TaN(100) (cubic, clean, distorted), surface Ta atom (bonded to 5 N, and to O of the adsorbate; 0.6 Å below the adsorbate-free surface's top heavy atom) beside intact adsorbed H2O2, coverage 0.65 × 10¹⁴ cm⁻² by r2SCAN+rVV10 (remark: the thin slab distorts; the surface is metastable, as it has a lower form; at best metastable, as a reacted form is lower) → length of the shortest tantalum–nitrogen bond 2.20 Å, largest bond length d(Ta–N) 2.31 Å, d(Ta–O_ads) 2.26 Å